Calculations on a C atom (bonded to H, 2 C and Zr; one of 5 alike) of intact adsorbed ZrCp(NMe2)3 on (2×2)-O_hcp/Ru(0001) at θ_O = 0.25 (adsorbed at an areal density of 0.99/nm²) with r2SCAN ΔSCF on r2SCAN+rVV10 geometries (remark: not checked against measurements) yield a core-level C 1s binding-energy shift (relative to C bonded to H, 2 C and Zr in gaseous ZrCp(NMe2)3, after adding the adsorbate-free surface's work function) of 0.00 eV, an initial-state part of the C 1s shift (relative to C bonded to H, 2 C and Zr in gaseous ZrCp(NMe2)3, after adding the adsorbate-free surface's work function) of 1.55 eV and a final-state (screening) part of the C 1s shift (relative to C bonded to H, 2 C and Zr in gaseous ZrCp(NMe2)3, after adding the adsorbate-free surface's work function) of -1.55 eV.
With PBEsol ΔSCF on r2SCAN+rVV10 geometries, we obtain for a C atom (in C12H33HfN4; bonded to 2 H, N and C; C-N 1.45 Å, C-C 1.53 Å; one of 3 alike) of reacted Hf(NEtMe)4 (turned into C12H33HfN4 (with H from the slab, on O)) on α-quartz SiO2(0001) surface at a geminal hydroxyl coverage of 9.7 nm⁻² (adsorbed at an areal density of 0.70/nm²) (remark: not checked against measurements; other products may be lower) a C 1s XPS peak shift in binding energy, referenced to C with bonds to 2 H, N and C in Hf(NEtMe)4 vapour of -0.20 eV.